Sr2CuO2Cl2 (I4/mmm), I substituting for Cl, 1 in 10 by rev-vdW-DF2 (remark: doubtful: it includes the strain energy of another functional's geometry) → substitutional energy 1.63 eV
BaMgPdAl (R3m, #160), (11-20) surface, 11.2 Å film by DFT-HSE06 → computed VBM–CBM gap 0.00 eV